Relaxed structures from a DFT study of Er on Sn's site in Zn2SnO4 (P4122)

They can include metastable forms and reference structures, such as a clean host or a free molecule. Learned potentials proposed many of the starting structures, and made any amorphous part.

A periodic cell (ErO64Sn15Zn32, charge -1), relaxed in r2SCAN with forces of up to 0.19 eV/Å left:
112
Lattice="6.133 6.133 -8.6148 6.133 -6.133 -8.6148 -6.133 6.133 -8.6148" pbc="T T T"
Zn 4.764 6.139 -23.7
O 6.06 4.559 -23.624
O 4.55 3.217 -21.632
O 4.563 6.081 -21.596
O 7.706 3.207 -21.456
Zn 6.129 4.764 -21.54
O 2.932 4.568 -19.471
O 6.197 4.576 -19.451
O 2.876 1.586 -19.431
Sn 7.558 3.066 -19.386
O 6.182 1.569 -19.349
O 9.05 1.581 -19.305
O 2.934 7.709 -19.3
Zn 4.587 4.553 -18.295
O 7.71 0.068 -17.29
O 7.724 2.94 -17.321
O 1.471 2.98 -17.342
O 1.563 6.191 -17.285
O 1.573 9.031 -17.321
O 10.686 0.068 -17.175
Er 3.065 1.339 -17.232
Zn 0.015 1.384 -17.234
Zn 6.116 1.385 -17.231
Sn 9.197 1.445 -17.235
O 4.569 6.189 -17.18
Sn 3.068 7.555 -17.23
O 4.704 -0.052 -17.141
O 4.66 2.98 -17.124
Zn 1.543 4.553 -16.172
Zn 1.524 10.677 -16.168
Zn 7.683 4.571 -16.146
O 9.348 1.582 -15.162
O 3.198 7.709 -15.162
Zn 4.767 0.015 -15.074
O -0.05 1.57 -15.116
O 6.097 1.576 -15.115
Sn -1.424 3.068 -15.075
Sn 4.703 3.071 -15.08
Zn -1.384 6.133 -15.078
Zn 4.753 6.131 -15.079
O -0.07 7.702 -15.131
Sn -1.448 9.201 -15.078
O 3.188 -1.584 -15
O 6.08 -1.579 -15.002
O 9.33 -1.572 -14.997
O 3.255 1.586 -15.035
O -0.064 4.577 -15.013
O 3.199 4.569 -14.996
O 6.081 4.581 -15.003
Zn 1.589 1.569 -13.993
Zn 7.704 1.565 -14.002
Zn 1.554 7.693 -14.003
O 4.537 -2.931 -13.016
O 4.569 -0.067 -12.962
O -1.574 3.206 -13.006
O 4.572 3.234 -12.997
O -1.566 6.074 -12.985
O 4.558 6.087 -12.982
O 7.694 -2.9 -12.855
Sn 3.063 -1.432 -12.931
Zn 6.135 -1.37 -12.924
Sn 9.196 -1.428 -12.923
O 1.566 -0.059 -12.865
O 7.707 -0.046 -12.869
Sn -3.064 4.699 -12.92
Sn 3.069 4.704 -12.929
Zn 0.003 4.764 -12.923
Zn 6.13 4.762 -12.923
O 1.569 6.081 -12.869
O 1.581 3.216 -12.833
O 7.728 3.201 -12.835
Zn 4.59 1.573 -11.867
Zn -1.591 7.702 -11.858
Zn -1.553 1.559 -11.845
Zn 4.561 7.698 -11.849
O 2.925 -1.579 -10.858
O -3.188 4.549 -10.85
O 2.934 4.561 -10.855
Sn 7.56 -3.064 -10.771
O 6.182 -1.553 -10.845
Zn 1.385 0 -10.772
Zn 7.512 -0.003 -10.771
Sn 1.449 3.065 -10.773
Sn 7.574 3.071 -10.77
O 0.074 4.558 -10.84
O 6.183 4.554 -10.846
Zn 1.368 6.139 -10.765
O 6.168 -4.558 -10.735
O 0.069 1.568 -10.718
O 2.94 1.578 -10.69
O 6.198 1.568 -10.719
Zn 4.58 -1.564 -9.702
Zn -1.524 4.546 -9.683
Zn 4.585 4.588 -9.691
O 1.57 0.06 -8.669
O 1.578 2.93 -8.704
O -4.706 6.08 -8.709
O 4.561 0.06 -8.566
Zn 0 1.371 -8.615
Sn 3.065 1.439 -8.62
Zn 6.132 1.372 -8.617
O 4.541 -3.195 -8.526
O -1.571 2.899 -8.532
O 4.554 2.929 -8.531
Zn 1.544 4.589 -7.544
O -0.065 1.569 -6.515
O 3.194 1.579 -6.549
Sn -1.443 3.069 -6.468
O 3.206 -1.578 -6.377
Zn 1.544 1.571 -5.37
O 1.564 -0.067 -4.273
Zn 1.364 0.014 -2.16

A periodic cell (ErO64Sn15Zn32, charge +1), relaxed in r2SCAN with forces of up to 0.23 eV/Å left:
112
Lattice="6.133 6.133 -8.6148 6.133 -6.133 -8.6148 -6.133 6.133 -8.6148" pbc="T T T"
Zn 4.8 6.144 -23.722
O 4.564 3.22 -21.644
O 4.591 6.082 -21.628
Zn 6.145 4.755 -21.543
O 7.703 3.185 -21.432
Zn 4.576 7.676 -20.471
O 2.932 4.547 -19.491
O 6.195 4.576 -19.451
O 2.864 1.609 -19.424
Sn 7.549 3.064 -19.381
O 9.04 1.57 -19.29
O 2.935 7.696 -19.308
O 6.128 1.573 -19.25
Zn 4.597 4.616 -18.325
O 1.376 3.036 -17.38
O 7.638 0.107 -17.255
O 7.744 2.964 -17.307
O 1.561 6.179 -17.306
O 1.577 9.005 -17.327
O 10.754 0.108 -17.208
Sn 9.195 1.434 -17.231
Er 3.059 1.723 -17.225
O 4.568 6.177 -17.157
Sn 3.066 7.532 -17.231
Zn 6.229 1.595 -17.149
O 4.747 3.032 -17.08
Zn 1.529 4.622 -16.137
Zn 1.603 10.492 -16.03
O 0.004 1.573 -15.214
O 9.358 1.57 -15.172
O 3.196 7.696 -15.154
O 5.995 -1.501 -15.089
O 6.046 1.522 -15.135
Sn -1.417 3.065 -15.082
Zn 4.755 6.134 -15.063
Zn -1.371 6.15 -15.079
O -0.052 7.716 -15.133
Sn -1.439 9.208 -15.093
O 9.346 -1.554 -15.025
Zn 4.623 0.027 -15.003
O 3.268 1.608 -15.031
Sn 4.735 3.092 -14.987
O 3.196 4.547 -14.975
O -0.066 4.578 -15.009
O 6.098 4.59 -14.972
O -0.043 10.703 -15.047
O 3.202 -1.63 -14.897
Zn 1.584 1.555 -13.959
Zn 7.704 1.554 -14.011
Zn 1.556 7.678 -13.99
O 4.582 -2.944 -12.981
Sn 9.219 -1.415 -12.952
Zn 6.139 -1.337 -12.975
O -1.572 3.184 -13.03
O -1.579 6.057 -12.989
O 4.549 6.083 -12.962
O 7.692 -2.882 -12.911
Sn 3.08 -1.464 -12.856
O 1.577 -0.077 -12.856
O 4.556 -0.065 -12.932
O 7.714 -0.051 -12.887
O 4.572 3.249 -12.934
O 7.681 3.19 -12.866
Sn 3.047 4.716 -12.9
Zn -0.014 4.756 -12.917
Zn 6.122 4.797 -12.871
O 1.567 3.219 -12.818
O 1.541 6.082 -12.835
Zn -1.588 7.688 -11.885
Zn 4.565 1.563 -11.828
Zn 4.56 7.686 -11.837
O -3.204 4.501 -10.952
Sn 7.528 -3.045 -10.856
O 6.165 -1.545 -10.878
O 2.915 -1.584 -10.816
Zn 1.368 0.015 -10.767
Zn 7.506 0.001 -10.785
Sn 1.435 3.074 -10.754
Sn 7.568 3.054 -10.789
O 0.041 4.569 -10.8
O 2.916 4.579 -10.825
O 6.268 4.633 -10.758
O 6.217 -4.614 -10.714
O 0.05 1.581 -10.712
O 2.919 1.584 -10.681
O 6.19 1.571 -10.723
Zn 1.333 6.145 -10.742
Zn -1.605 4.359 -9.817
Zn 4.58 -1.515 -9.698
Zn 4.595 4.584 -9.699
Zn 6.026 -4.536 -8.704
O 1.563 0.082 -8.67
O 1.572 2.941 -8.691
O 4.569 0.082 -8.562
Zn -0.007 1.377 -8.609
Zn 6.137 1.38 -8.622
Sn 3.066 1.453 -8.615
O -3.827 5.78 -8.638
O -2.306 5.784 -8.597
O 4.514 -3.168 -8.54
O -1.579 2.871 -8.52
O 4.559 2.942 -8.541
Zn 1.552 -1.516 -7.535
Zn 1.534 4.585 -7.535
O -0.059 1.57 -6.508
O 3.211 1.584 -6.549
O 3.216 -1.585 -6.417
Sn -1.438 3.053 -6.443
Zn 1.566 1.564 -5.402
Sn 3.051 -1.464 -4.377
O 1.574 -0.065 -4.299
Zn 1.512 0.026 -2.227

A periodic cell (ErO64Sn15Zn32, atomic moments summing to 0.9 μB), relaxed in r2SCAN with forces of up to 0.17 eV/Å left:
112
Lattice="6.133 6.133 -8.6148 6.133 -6.133 -8.6148 -6.133 6.133 -8.6148" pbc="T T T"
Zn 4.762 6.141 -23.697
O 6.058 4.563 -23.624
O 4.545 3.216 -21.63
O 4.564 6.083 -21.597
O 7.702 3.206 -21.458
Zn 6.127 4.763 -21.539
O 2.928 4.555 -19.47
O 6.196 4.574 -19.453
O 2.867 1.571 -19.432
Sn 7.556 3.065 -19.392
O 6.174 1.566 -19.338
O 9.048 1.581 -19.3
O 2.935 7.71 -19.3
Zn 4.59 4.561 -18.298
O 7.706 0.072 -17.286
O 7.718 2.936 -17.319
O 1.468 2.973 -17.343
O 1.561 6.188 -17.291
O 1.573 9.037 -17.321
O 10.693 0.07 -17.179
Er 3.065 1.358 -17.232
Zn 6.13 1.402 -17.226
Sn 9.2 1.447 -17.232
O 4.57 6.187 -17.174
Sn 3.066 7.551 -17.233
O 4.716 -0.046 -17.131
O 4.661 2.975 -17.123
Zn 1.538 4.559 -16.17
Zn 1.513 10.672 -16.165
O 9.348 1.58 -15.164
O 3.195 7.71 -15.165
Zn 4.754 0.022 -15.067
O -0.044 1.568 -15.127
O 6.095 1.577 -15.117
Sn -1.425 3.064 -15.072
Sn 4.71 3.075 -15.074
Zn -1.385 6.134 -15.08
Zn 4.748 6.138 -15.079
O -0.07 7.703 -15.132
Sn -1.451 9.2 -15.079
O 3.186 -1.573 -15.007
O 6.067 -1.559 -15.002
O 9.33 -1.568 -14.997
O 3.264 1.571 -15.034
O -0.065 4.574 -15.011
O 3.199 4.556 -14.996
O 6.087 4.588 -14.996
Zn 1.584 1.565 -13.988
Zn 7.705 1.562 -13.998
Zn 1.55 7.694 -14.004
O 4.539 -2.929 -13.017
O 4.576 -0.07 -12.972
O -1.571 3.205 -13.006
O 4.581 3.234 -12.991
O -1.569 6.072 -12.984
O 4.56 6.083 -12.985
O 7.681 -2.898 -12.861
Sn 3.059 -1.44 -12.932
Zn 6.136 -1.386 -12.923
Sn 9.197 -1.423 -12.922
O 1.568 -0.061 -12.866
O 7.702 -0.05 -12.867
Sn -3.06 4.693 -12.917
Sn 3.067 4.707 -12.927
Zn 6.126 4.747 -12.926
Zn 0.005 4.763 -12.923
O 1.568 6.082 -12.868
O 1.585 3.214 -12.835
O 7.726 3.206 -12.834
Zn 4.591 1.569 -11.859
Zn -1.587 7.699 -11.865
Zn 4.556 7.694 -11.852
Zn -1.55 1.56 -11.844
O 2.925 -1.579 -10.859
O 6.176 -1.547 -10.855
O 2.934 4.565 -10.854
Sn 7.553 -3.061 -10.775
Zn 1.384 0.001 -10.77
Zn 7.516 0.004 -10.772
Sn 1.452 3.065 -10.77
Sn 7.581 3.071 -10.771
O -3.187 4.562 -10.842
O 0.075 4.561 -10.84
O 6.195 4.571 -10.848
Zn 1.37 6.14 -10.769
O 6.168 -4.559 -10.735
O 0.07 1.569 -10.717
O 2.942 1.577 -10.692
O 6.199 1.575 -10.718
Zn 4.574 -1.556 -9.702
Zn -1.514 4.538 -9.684
Zn 4.583 4.583 -9.694
O 1.57 0.059 -8.67
O 1.576 2.933 -8.701
O -4.719 6.089 -8.719
Zn 6.135 -4.729 -8.624
O 4.561 0.06 -8.565
Zn 0.002 1.372 -8.617
Sn 3.063 1.441 -8.62
Zn 6.131 1.373 -8.616
O 4.549 -3.198 -8.531
O -1.574 2.903 -8.529
O 4.554 2.931 -8.533
Zn 1.557 -1.556 -7.532
Zn 1.546 4.586 -7.541
O -0.067 1.576 -6.516
O 3.192 1.578 -6.548
Sn -1.449 3.071 -6.466
O 3.207 -1.58 -6.375
Zn 1.543 1.568 -5.378
O 1.555 -0.07 -4.264
Zn 1.373 0.018 -2.168

A periodic cell (ErO160Sn39Zn80, charge -1), relaxed in r2SCAN:
280
Lattice="6.133 12.266 -8.6148 6.133 12.266 8.6148 12.266 -6.133 -8.6148" pbc="T T T"
Zn 17.034 6.135 -15.078
O 18.347 7.699 -15.108
O 16.809 3.2 -12.998
O 16.827 6.072 -12.971
O 16.822 9.34 -13.003
Sn 15.328 4.701 -12.922
O 13.828 6.074 -12.869
Zn 18.401 10.891 -12.919
O 13.853 9.33 -12.846
O 19.971 9.353 -12.824
Zn 16.849 7.695 -11.853
O 15.186 4.558 -10.852
O 15.196 10.683 -10.857
Zn 13.644 -0.008 -10.764
Sn 13.697 3.063 -10.772
O 12.323 4.564 -10.824
Zn 13.641 6.13 -10.769
Sn 13.706 9.192 -10.777
Sn 19.832 9.205 -10.763
O 12.336 10.684 -10.848
O 18.458 10.705 -10.814
Zn 19.778 12.27 -10.767
O 12.323 1.567 -10.716
O 15.193 1.584 -10.685
O 12.327 7.694 -10.719
O 15.198 7.707 -10.687
O 18.458 7.703 -10.709
O 18.46 13.837 -10.716
O 21.332 13.851 -10.685
Zn 10.706 4.57 -9.697
Zn 16.834 4.581 -9.697
Zn 10.744 10.684 -9.681
Zn 16.834 10.715 -9.697
O 13.744 -3.158 -8.717
O 13.83 0.072 -8.666
O 13.842 2.932 -8.701
O 13.831 6.194 -8.669
O 7.71 9.027 -8.697
O 13.843 9.063 -8.704
O 7.573 12.212 -8.703
O 13.845 12.329 -8.677
O 19.971 12.331 -8.668
O 19.979 15.194 -8.7
Zn 12.286 -4.755 -8.614
O 10.702 0.055 -8.56
Zn 12.267 1.374 -8.615
Sn 15.332 1.435 -8.616
O 10.705 6.178 -8.559
O 16.83 6.195 -8.56
Sn 9.204 7.55 -8.615
Zn 12.266 7.509 -8.613
Zn 18.399 7.512 -8.611
Sn 15.331 7.571 -8.615
O 16.838 12.33 -8.565
Zn 18.402 13.644 -8.615
Zn 12.244 13.652 -8.612
Sn 15.334 13.702 -8.621
Sn 21.473 13.705 -8.617
O 10.689 2.925 -8.531
O 10.696 9.03 -8.528
O 16.819 9.065 -8.534
O 10.828 12.217 -8.518
O 16.827 15.196 -8.537
Zn 13.815 -1.573 -7.557
Zn 7.687 4.564 -7.543
Zn 13.82 4.573 -7.544
Zn 7.661 10.677 -7.542
Zn 13.805 10.719 -7.543
Zn 19.956 10.711 -7.537
Zn 19.955 16.839 -7.543
O 9.342 -4.556 -6.539
Sn 10.844 -3.066 -6.46
Zn 10.891 -0.003 -6.46
O 9.34 1.575 -6.547
O 12.206 1.568 -6.513
O 15.468 1.585 -6.547
Sn 10.833 3.066 -6.462
Zn 10.889 6.131 -6.458
Zn 17.023 6.137 -6.459
O 6.072 7.697 -6.511
O 9.342 7.699 -6.543
O 12.204 7.695 -6.51
O 15.469 7.712 -6.547
O 18.338 7.706 -6.513
Sn 4.694 9.196 -6.454
Sn 10.83 9.202 -6.46
Sn 16.962 9.205 -6.464
Zn 10.903 12.278 -6.453
Zn 17.018 12.269 -6.464
O 12.229 13.838 -6.493
O 15.48 13.843 -6.548
O 18.342 13.836 -6.517
O 21.603 13.843 -6.547
Sn 10.838 15.333 -6.458
Sn 16.965 15.333 -6.467
Zn 17.018 18.396 -6.462
O 9.338 -1.581 -6.379
O 12.206 -1.558 -6.394
O 9.336 4.55 -6.379
O 12.207 4.565 -6.407
O 15.466 4.557 -6.381
O 6.063 10.688 -6.379
O 9.323 10.67 -6.374
O 12.22 10.68 -6.373
O 15.463 10.689 -6.38
O 18.333 10.707 -6.417
O 9.387 13.849 -6.419
O 12.216 16.847 -6.378
O 15.468 16.818 -6.379
O 18.339 16.834 -6.41
O 21.596 16.817 -6.374
Zn 7.691 1.552 -5.389
Zn 13.828 1.554 -5.389
Zn 7.695 7.687 -5.39
Zn 13.824 7.69 -5.388
Zn 7.721 13.835 -5.371
Zn 13.835 13.817 -5.385
Zn 19.959 13.823 -5.389
Zn 19.962 19.952 -5.394
O 10.7 -0.058 -4.358
O 4.559 3.215 -4.4
O 10.689 3.206 -4.393
O 16.816 3.206 -4.398
O 4.566 6.077 -4.366
O 10.697 6.068 -4.359
O 16.826 6.075 -4.37
O 10.678 9.328 -4.388
O 16.812 9.337 -4.399
O 16.83 12.209 -4.368
O 10.707 15.502 -4.367
O 16.824 15.472 -4.395
O 16.83 18.336 -4.362
O 10.695 18.353 -4.356
Zn 6.136 -1.38 -4.313
Sn 9.202 -1.434 -4.311
O 7.702 -0.063 -4.257
Sn 9.194 4.695 -4.309
Sn 15.332 4.701 -4.309
Zn 6.129 4.756 -4.308
Zn 12.265 4.756 -4.307
O 7.699 6.072 -4.257
O 13.83 6.073 -4.255
Sn 9.195 10.832 -4.309
Sn 15.333 10.83 -4.307
Zn 6.129 10.89 -4.3
Zn 12.269 10.881 -4.3
Zn 18.401 10.893 -4.312
O 10.709 12.188 -4.335
O 19.969 12.218 -4.256
Sn 9.2 16.971 -4.308
Zn 12.26 17.026 -4.299
Sn 15.329 16.962 -4.309
Zn 18.397 17.022 -4.309
O 13.832 -0.051 -4.245
O 7.713 3.199 -4.23
O 13.844 3.205 -4.225
O 7.709 9.331 -4.22
O 13.848 9.33 -4.218
O 19.955 9.366 -4.24
O 7.694 12.204 -4.238
O 13.839 12.205 -4.244
O 13.855 15.463 -4.218
O 19.972 15.473 -4.226
O 13.835 18.339 -4.249
Zn 4.543 1.56 -3.239
Zn 10.71 1.561 -3.234
Zn 4.573 7.685 -3.228
Zn 10.708 7.689 -3.233
Zn 16.839 7.693 -3.238
Zn 10.711 13.833 -3.248
Zn 16.845 13.824 -3.238
Zn 10.717 19.967 -3.235
Zn 16.844 19.958 -3.237
O 2.881 1.581 -2.186
Sn 7.555 3.061 -2.158
Sn 13.703 3.069 -2.155
O 2.931 4.568 -2.236
O 6.195 4.571 -2.219
O 9.058 4.551 -2.241
O 12.327 4.568 -2.208
O 15.197 4.557 -2.237
Zn 7.507 6.128 -2.153
Zn 13.646 6.133 -2.153
Sn 7.564 9.197 -2.155
Sn 13.703 9.194 -2.151
O 6.189 10.698 -2.202
O 9.057 10.683 -2.234
O 12.329 10.693 -2.2
O 15.196 10.683 -2.234
O 18.449 10.712 -2.234
Zn 7.51 12.267 -2.153
Zn 13.644 12.263 -2.154
Sn 13.701 15.327 -2.154
O 9.058 16.832 -2.231
O 12.332 16.832 -2.197
O 15.196 16.816 -2.237
Zn 13.646 18.399 -2.154
Sn 13.707 21.466 -2.152
Zn 7.497 -0.004 -2.149
O 6.184 1.561 -2.118
O 9.062 1.579 -2.079
O 6.191 7.697 -2.098
O 9.059 7.706 -2.069
O 12.323 7.697 -2.1
O 15.19 7.705 -2.069
O 18.438 7.701 -2.117
Sn 19.828 9.198 -2.148
O 12.325 13.83 -2.099
O 15.2 13.842 -2.07
O 9.063 13.85 -2.068
O 12.33 19.963 -2.1
O 15.199 19.965 -2.071
Zn 4.588 4.558 -1.052
Zn 10.702 4.576 -1.086
Zn 16.86 4.587 -1.075
Zn 10.704 10.71 -1.084
Zn 16.856 10.699 -1.078
Zn 10.705 16.846 -1.084
O 7.729 2.932 -0.093
O 7.698 6.189 -0.052
O 13.827 6.193 -0.052
O 7.709 9.056 -0.084
O 13.838 9.053 -0.08
O 7.698 12.325 -0.054
O 13.833 12.321 -0.054
O 7.71 15.196 -0.08
O 13.847 15.185 -0.083
O 13.835 18.445 -0.053
Er 3.065 1.34 0.005
Zn 6.132 7.508 0.002
Zn 12.264 7.508 -0.002
Sn 9.197 7.561 -0.001
Sn 15.333 7.564 0.003
Zn 12.266 13.64 -0.001
Sn 9.199 13.701 0.002
Sn 15.336 13.692 -0.003
Zn 12.272 19.773 0.001
O 4.653 2.976 0.111
O 4.569 6.204 0.054
O 10.698 6.189 0.051
O 16.82 6.192 0.065
O 4.55 9.069 0.08
O 10.684 9.058 0.081
O 16.802 9.064 0.091
O 10.697 12.324 0.055
O 10.687 15.196 0.083
O 10.704 18.461 0.052
O 10.691 21.332 0.088
Zn 7.674 4.564 1.075
Zn 7.688 10.704 1.074
Zn 13.825 10.701 1.072
O 6.072 7.703 2.101
O 9.34 7.705 2.067
O 12.205 7.695 2.098
Sn 4.696 9.201 2.149
O 9.333 13.847 2.072
O 12.205 13.832 2.095
O 3.202 4.569 2.243
Zn 4.753 6.129 2.152
Sn 10.832 9.198 2.151
O 6.07 10.699 2.202
O 9.335 10.68 2.234
O 12.208 10.696 2.202
Zn 10.886 12.264 2.155
Sn 10.829 15.334 2.153
O 9.337 16.828 2.236
O 12.207 16.831 2.203
Zn 10.888 18.397 2.153
Zn 7.692 7.684 3.226
Zn 7.687 13.833 3.253
O 10.69 9.332 4.217
O 10.704 12.199 4.24
Sn 9.201 10.83 4.31
Zn 6.132 10.884 4.304
O 7.69 12.189 4.341
Sn 9.197 16.967 4.313
O 7.722 9.325 4.389
O 6.183 10.678 6.375
O 9.08 10.669 6.377
Zn 7.503 12.272 6.46

A periodic cell (ErO160Sn39Zn80, charge +1), relaxed in r2SCAN with forces of up to 0.11 eV/Å left:
280
Lattice="6.133 12.266 -8.6148 6.133 12.266 8.6148 12.266 -6.133 -8.6148" pbc="T T T"
O 18.387 7.718 -15.191
Zn 17.061 6.144 -15.09
O 16.834 3.216 -13.017
O 16.854 6.079 -12.995
O 16.808 9.334 -12.987
Sn 15.344 4.712 -12.934
O 13.84 6.078 -12.871
Zn 18.384 10.9 -12.898
O 13.833 9.344 -12.83
O 19.964 9.343 -12.826
Zn 16.837 7.678 -11.834
O 15.197 4.563 -10.865
Zn 13.643 0.008 -10.773
Sn 13.706 3.069 -10.783
O 12.331 4.566 -10.835
Zn 13.641 6.133 -10.771
Sn 13.695 9.194 -10.76
Sn 19.823 9.199 -10.759
O 12.303 10.691 -10.805
O 15.168 10.698 -10.837
O 18.451 10.702 -10.812
Zn 19.772 12.269 -10.761
O 12.329 1.573 -10.724
O 15.199 1.583 -10.689
O 12.317 7.701 -10.714
O 15.188 7.712 -10.682
O 18.453 7.696 -10.71
O 18.456 13.836 -10.71
O 21.328 13.844 -10.688
Zn 10.658 10.483 -9.814
Zn 10.717 4.553 -9.703
Zn 16.831 4.583 -9.695
Zn 16.83 10.7 -9.697
Zn 12.141 -4.517 -8.686
O 13.646 -3.101 -8.748
O 13.83 0.08 -8.676
O 13.844 2.939 -8.709
O 13.831 6.193 -8.671
O 7.718 8.99 -8.708
O 13.838 9.07 -8.692
O 19.972 12.329 -8.666
O 13.768 12.378 -8.651
O 19.983 15.189 -8.697
O 10.707 0.062 -8.558
Zn 12.262 1.394 -8.62
Sn 15.332 1.451 -8.615
O 10.713 6.154 -8.553
O 16.826 6.196 -8.563
Sn 9.208 7.51 -8.615
Zn 12.268 7.495 -8.609
Zn 18.395 7.51 -8.611
Sn 15.327 7.568 -8.61
O 8.438 11.904 -8.631
O 9.961 11.908 -8.59
O 16.823 12.317 -8.569
Zn 18.408 13.636 -8.612
Sn 15.349 13.698 -8.631
Sn 21.476 13.703 -8.623
O 10.691 2.92 -8.532
O 10.691 8.992 -8.517
O 16.813 9.06 -8.534
Zn 12.379 13.868 -8.54
O 16.835 15.185 -8.54
Zn 13.779 -1.493 -7.513
Zn 7.691 4.552 -7.542
Zn 13.824 4.575 -7.54
Zn 13.795 10.727 -7.538
Zn 19.954 10.707 -7.543
Zn 19.959 16.826 -7.536
Zn 7.743 10.476 -7.408
O 15.464 13.844 -6.562
O 21.613 13.851 -6.551
O 9.353 -4.562 -6.535
Zn 10.872 0.007 -6.454
O 9.34 1.571 -6.547
O 12.208 1.561 -6.514
O 15.47 1.583 -6.542
Sn 10.837 3.062 -6.463
Zn 10.894 6.123 -6.453
Zn 17.023 6.132 -6.465
O 6.085 7.71 -6.518
O 9.34 7.696 -6.54
O 12.214 7.696 -6.505
O 15.471 7.706 -6.543
O 18.332 7.703 -6.519
Sn 4.702 9.204 -6.472
Sn 16.957 9.201 -6.464
O 12.137 10.755 -6.456
Zn 17.005 12.267 -6.468
O 12.183 13.789 -6.523
O 18.337 13.824 -6.518
Sn 16.969 15.327 -6.467
Zn 17.025 18.392 -6.461
Sn 10.826 -3.061 -6.43
O 9.324 -1.579 -6.36
O 12.187 -1.555 -6.375
O 9.338 4.543 -6.378
O 12.212 4.56 -6.402
O 15.472 4.555 -6.374
Sn 10.838 9.184 -6.441
O 6.095 10.699 -6.425
O 15.45 10.685 -6.385
O 18.325 10.707 -6.425
Zn 10.772 12.286 -6.366
O 9.399 13.857 -6.422
Sn 10.863 15.35 -6.38
O 12.232 16.845 -6.357
O 15.479 16.817 -6.378
O 18.344 16.825 -6.411
O 21.624 16.837 -6.393
O 9.342 10.63 -6.275
Zn 7.694 1.544 -5.397
Zn 13.823 1.562 -5.384
Zn 7.697 7.676 -5.377
Zn 13.834 7.683 -5.385
Zn 13.838 13.809 -5.387
Zn 19.963 13.826 -5.397
Zn 19.959 19.958 -5.381
Zn 7.71 13.814 -5.339
O 4.557 3.21 -4.399
O 10.687 3.201 -4.392
O 16.836 3.216 -4.382
O 4.573 6.082 -4.369
O 10.702 6.06 -4.359
O 16.841 6.071 -4.357
O 10.724 9.317 -4.36
O 16.816 9.333 -4.393
O 16.815 12.214 -4.377
O 16.825 15.466 -4.4
O 10.685 18.344 -4.361
O 16.838 18.326 -4.366
Zn 6.121 -1.382 -4.315
Sn 9.183 -1.421 -4.291
O 10.684 -0.056 -4.349
Sn 9.199 4.692 -4.313
Sn 15.338 4.7 -4.304
Zn 6.135 4.76 -4.323
Zn 12.273 4.751 -4.306
O 7.702 6.064 -4.254
O 19.955 9.367 -4.277
Sn 15.328 10.827 -4.314
Zn 6.143 10.878 -4.299
Zn 12.269 10.884 -4.307
Zn 18.395 10.923 -4.346
O 10.7 12.188 -4.296
O 13.824 12.198 -4.263
O 19.975 12.218 -4.256
O 10.703 15.497 -4.333
Sn 9.184 16.973 -4.296
Zn 12.267 17.05 -4.27
Sn 15.334 16.955 -4.309
Zn 18.408 17.018 -4.315
O 7.673 -0.055 -4.231
O 13.82 -0.053 -4.249
O 7.706 3.189 -4.231
O 13.851 3.206 -4.219
O 13.84 6.073 -4.249
O 7.712 9.318 -4.201
O 13.833 9.338 -4.23
Sn 9.215 10.797 -4.233
O 7.709 12.183 -4.233
O 13.846 15.457 -4.23
O 19.992 15.477 -4.239
O 13.846 18.34 -4.247
Zn 4.544 1.552 -3.26
Zn 10.711 1.564 -3.231
Zn 4.578 7.701 -3.241
Zn 10.71 7.664 -3.215
Zn 16.831 7.684 -3.24
Zn 10.703 13.827 -3.195
Zn 16.846 13.828 -3.24
Zn 16.841 19.942 -3.247
Zn 10.705 19.962 -3.237
O 18.427 10.72 -2.259
O 2.86 1.597 -2.176
Sn 7.561 3.063 -2.175
Sn 13.706 3.068 -2.151
O 2.931 4.547 -2.237
O 9.063 4.543 -2.245
O 6.202 4.57 -2.23
O 12.333 4.566 -2.207
O 15.212 4.557 -2.231
Zn 7.52 6.132 -2.157
Zn 13.656 6.126 -2.157
Sn 13.698 9.191 -2.156
Sn 19.798 9.225 -2.228
O 6.187 10.692 -2.2
O 9.056 10.666 -2.187
O 12.331 10.694 -2.198
O 15.184 10.687 -2.245
Zn 13.641 12.262 -2.155
Sn 13.705 15.324 -2.16
O 9.049 16.827 -2.228
O 12.336 16.832 -2.197
O 15.2 16.808 -2.241
Zn 13.651 18.394 -2.155
Sn 13.7 21.452 -2.169
Zn 7.461 0.006 -2.133
O 9.04 1.567 -2.079
O 6.182 7.684 -2.093
O 9.056 7.697 -2.066
O 12.335 7.682 -2.096
O 15.204 7.714 -2.06
O 18.477 7.662 -2.09
Sn 7.55 9.184 -2.136
Zn 7.499 12.26 -2.139
O 9.05 13.842 -2.065
O 12.332 13.828 -2.096
O 15.199 13.836 -2.076
O 12.323 19.965 -2.11
O 15.203 19.966 -2.073
O 6.134 1.577 -2.028
Zn 4.614 4.628 -1.09
Zn 10.708 4.571 -1.087
Zn 16.868 4.6 -1.078
Zn 10.727 10.7 -1.056
Zn 16.828 10.741 -1.098
Zn 10.706 16.845 -1.083
O 7.766 2.973 -0.095
O 7.693 6.189 -0.055
O 13.845 6.175 -0.053
O 7.703 9.043 -0.074
O 13.83 9.051 -0.08
O 13.838 12.319 -0.056
O 7.706 15.192 -0.078
O 13.848 15.183 -0.088
O 13.832 18.425 -0.061
Er 3.054 1.705 0.012
O 16.896 6.25 0.039
Zn 6.13 7.511 0.009
Zn 12.265 7.491 -0.009
Sn 9.2 7.556 0.001
Sn 15.314 7.565 0.011
O 7.695 12.327 -0.05
Zn 12.272 13.641 -0.002
Sn 9.2 13.697 0.001
Sn 15.335 13.694 -0.006
O 10.709 18.463 0.049
Zn 12.276 19.763 -0.006
O 4.74 3.02 0.141
O 4.559 6.203 0.067
O 10.699 6.179 0.052
O 10.697 9.041 0.076
O 4.555 9.07 0.085
O 16.756 9.116 0.102
O 10.704 12.328 0.052
O 10.687 15.196 0.077
O 10.697 21.341 0.075
Zn 7.7 4.605 1.098
Zn 7.679 10.701 1.06
Zn 13.823 10.705 1.069
O 6.068 7.694 2.102
O 9.348 7.699 2.068
O 12.222 7.685 2.091
Sn 10.851 9.185 2.138
Zn 10.897 12.267 2.144
O 9.344 13.844 2.067
O 12.209 13.834 2.094
Sn 10.834 15.335 2.145
Zn 10.898 18.405 2.145
O 3.195 4.54 2.24
Zn 4.751 6.134 2.16
Sn 4.704 9.202 2.157
O 6.072 10.702 2.2
O 9.346 10.669 2.193
O 12.209 10.696 2.201
O 9.342 16.829 2.228
O 12.209 16.834 2.202
Zn 7.694 7.677 3.218
Zn 7.694 13.827 3.204
O 10.69 9.322 4.202
Sn 9.186 10.802 4.239
O 10.688 12.19 4.24
Zn 6.131 10.89 4.31
O 7.7 12.193 4.306
Sn 9.208 16.976 4.297
O 7.679 9.324 4.366
O 9.06 10.635 6.281
Zn 7.627 12.29 6.379
O 6.266 10.758 6.461
